Calculated properties

With DFT-r2SCAN, we obtain for a Zn atom (bonded to 4 O; 2.82 Å from the defect) at interstitial H (charge -1; as a hydroxyl; nearest metals Ga at 2.3 Å, Zn at 2.5 Å, In at 2.7 Å, In at 2.8 Å and Zn at 2.8 Å) in amorphous oxide with a metal composition of In:Ga:Zn = 2:1:1 (remark: not checked against measurements; a learned potential made the glass; it may ionize in a larger cell; metals trap two of the electrons, and in HSE06 such forms are almost never as stable as charge +1; includes a lasting rearrangement of the glass; without the cell's charged background, about 0.2 eV higher per unit of positive charge; with the core hole its sign may differ) an initial-state Zn 1s binding-energy shift (relative to its element's mean in the defect-free film) of 0.15 eV and an initial-state Zn 1s binding-energy shift (relative to the same atom without the defect) of 0.11 eV.